Simulation summary

| Formula | Symmetry | System | Functional | Result |
|---|---|---|---|---|
| UAsSb | P4/nmm | neutral missing U atom, simulation box of 24 atoms | LDA | electronic DOS in a window of about ±0.4 eV centered on the Fermi energy 1.892 states/eV per atom; near-EF spin polarization 18.92 %; maximum spin magnetic moment on a single atom 1.530 μ_B |
| LaAgCuGe₂ | I-4m2 | neutral Ag on the Cu site, simulation box of 25 atoms | HISS | electronic DOS in a window of about ±0.4 eV centered on the Fermi energy 0.210 states/eV per atom |
| D022 tantalum trialuminide | I4/mmm | Mn substituting for Ta, 11.1% Mn-doped | r2SCAN | electronic DOS in a window of about ±0.4 eV centered on the Fermi energy 0.185 states/eV per atom; near-EF spin polarization -0.77 %; total magnetization of the cell 2.481 μ_B; maximum spin magnetic moment on a single atom 3.006 μ_B |
| Ba2AgAu4Sb3 | C222 | Zn substituting for Au (site 3 of 3), 1 in 12 | r2SCAN | electronic DOS in a window of about ±0.4 eV centered on the Fermi energy 0.293 states/eV per atom |